[HSE06 ΔSCF on r2SCAN+rVV10 geometries] bare (-111) surface of monoclinic HfO2, Hf atom (bonded to 4 N, and to 2 O of the surface) of intact adsorbed Hf(NEtMe)4, adsorbed at an areal density of 0.76/nm² (remark: its lab check passed, but had no case like this; its calibration, in a metal, may not carry over; less sure for a transition metal in a compound): Hf 4f7/2 BE (vs. E_vac of the adsorbate-free surface, one-point calibration to experiment) = 20.63 eV